Simulation summary

amorphous In-Ga-Zn-O (In:Ga:Zn = 5:1:3), In atom (with a share of the trapped electrons; neighbours O at 2.15, 2.17, 2.26 and 2.60 Å; nearest metal Zn at 2.61 Å; 3.01 Å from the defect) at interstitial H (charge -1; as a hydroxyl; nearest metals Zn at 2.4 Å, Zn at 2.5 Å, In at 2.7 Å, In at 3.0 Å and Zn at 3.1 Å)
functional: r²SCAN ΔSCF
remark: not checked against measurements; a learned potential made the glass; it may ionize in a larger cell; metals trap two of the electrons, and in HSE06 such forms are almost never as stable as charge +1; without the cell's charged background, about 0.2 eV higher per unit of positive charge
In 3d binding energy relative to the average for indium in the defect-free film: -0.92 eV

amorphous In-Ga-Zn-O (In:Ga:Zn = 2:1:1), In atom (with a share of the trapped electrons; neighbours O at 2.10, 2.14, 2.23 and 2.36 Å; nearest metal In at 2.86 Å; 3.39 Å from the defect) at interstitial H (charge -1; as a hydroxyl; nearest metals Zn at 2.6 Å, Ga at 2.7 Å, In at 2.7 Å, In at 2.7 Å and Zn at 3.1 Å)
functional: LAK ΔSCF on r²SCAN geometries
remark: not checked against measurements; a learned potential made the glass; it may ionize in a larger cell; metals trap two of the electrons, and in HSE06 such forms are almost never as stable as charge +1; without the cell's charged background, about 0.2 eV higher per unit of positive charge
In 3d binding energy relative to the average for indium in the defect-free film: -0.76 eV

amorphous In-Ga-Zn oxide (In:Ga:Zn = 1:4:1), In atom (with a share of the trapped electrons; neighbours O at 2.21, 2.22, 2.24 and 2.29 Å; nearest metal Ga at 2.71 Å; 1.19 Å from the defect) at an O vacancy (charge 0; the missing O was bonded to 1 In and 2 Ga; nearest metals In at 1.2 Å, Ga at 1.6 Å, Ga at 3.2 Å, Ga at 3.3 Å and Ga at 3.4 Å)
functional: HSE06 ΔSCF on r²SCAN geometries
remark: not checked against measurements; a learned potential made the glass; includes a lasting rearrangement of the glass
In 3d binding energy relative to the average for indium in the defect-free film: -0.40 eV

amorphous In-Ga-Zn-O (In:Ga:Zn = 3:1:1), In atom (neighbours O at 2.05, 2.07, 2.08, 2.13 and 2.24 Å; nearest metal Ga at 3.09 Å), defect-free quenched configuration #8
functional: LAK ΔSCF on r²SCAN geometries
remark: not checked against measurements; a learned potential made the glass
In 3d binding energy relative to the average for indium in the defect-free film: -0.06 eV